Formula	Space group	Case	Theory	Remark	Surface energy per unit area [J m-2]
monoclinic Ba₆SnO₂	C2/m	(11-2) facet	r2SCAN+rVV10	-	0.38
orthorhombic Ta₃W	Immm	(015) facet	DFT-r2SCAN	-	3.05
YCo2B2C	I4/mmm	(114) surface	DFT-r2SCAN	-	2.11
ZrMn4Si2	P42/mnm	(100) surface	DFT-r2SCAN	-	2.09
Mg2NiTa2O8	C2/c	(20-1) surface	r2SCAN+U	-	1.33
orthorhombic GeSeS	I2₁2₁2₁	(112) facet	DFT-r2SCAN	-	0.39
orthorhombic BiGaO₃	Pcca	(001) facet	r2SCAN+rVV10	-	0.84
Ta6Ga5	P63/mmc	(11-20) surface	DFT-r2SCAN	-	2.20
wurtz-stannite Ag₂CdGeS₄	-	(230) facet	r2SCAN+rVV10	perhaps lowered by a distortion	0.43
orthorhombic ScTi₂N₃	Immm	(010) facet	DFT-r2SCAN	-	1.44
hexagonal TiV₂GaC₂	P6₃/mmc	(0001) facet	DFT-r2SCAN	-	2.47
orthorhombic Y₃ZnN	Pnma	(010) facet	DFT-r2SCAN	-	1.28